According to rev-vdW-DF2//r2SCAN+rVV10, SnF4 on α-cristobalite SiO2(101) with 4.9 single silanols per nm² (molecular adsorption, coverage 0.61 nm⁻²) (remark: the same calculation in r2SCAN+rVV10 missed its lab check) has an electronic adsorption energy ΔE_ads, exothermic negative of -1.32 eV.